Compound	Method	Remark	W$_{sep}$ (work of separation) [J/m2]
Σ3 (110) twist grain boundary in rock-salt MgO	DFT-HSE06	not checked against measurements; the cut leaves faces that lie above the crystal's plain ones	2.50